Calculated properties

According to DFT (PBEsol), Ni [Fm-3m] (at 6 GPa) has a magnetic moment of 0.6 μB per atom. In experiments on Ni (Fm-3m) at ambient pressure, the saturation moment per atom is 0.6 μB (bulk value).
At the MACE-MPA-0 (machine-learned potential) level, AlCuO6Ti2 [R3] (+1.2% biaxial strain parallel to (0001)) shows a volume of 10 Å3/atom.
At the DFT (PBE) level, CoIrRuTa [Pmmm] shows a lowest zone-center optical phonon frequency (negative if imaginary) of 119.3 cm^-1.
At the WC+SOC level, Sb [Fm-3m] shows an electronic DOS in a window of about ±0.2 eV centered on the Fermi energy of 0.706 states/eV per atom and a ⟨vF⟩ of 13.21 10⁵ m/s.
According to DFT (PBEsol), AgMn3Ni2P3 [Amm2] (+1.6% biaxial strain parallel to (001)) has a unit cell dimension a of 3.481 Å, a lattice parameter b of 10.17 Å, a lattice parameter c of 6.180 Å, a crystallographic density Dx of 7.333 g cm⁻³, a mean NN distance of 2.262 Å and a shortest Ag nearest-neighbour distance of 2.399 Å.
According to DFT (PBE), Ge5SiN8 [F-43m] (+0.5% uniaxial strain along [001]) has a volume of 10 Å3/atom.
At the HSE06@PBE level, AlGa4In3Se8 [P3m1] ([1-100] axis strained uniaxially by +2%) shows a calculated Eg (direct) of 1.111 eV.
At the BLYP level, AsFeMn [P42/nmc] (in the LiMnAs lattice) shows a magnetic moment of 0.9 μB per atom.